Calculated properties

Mn2TeO6 in P21/c by a test of r²SCAN+U's magnetic order (no splitting calculated) → average altermagnetic spin splitting (HSE06) 0.000 eV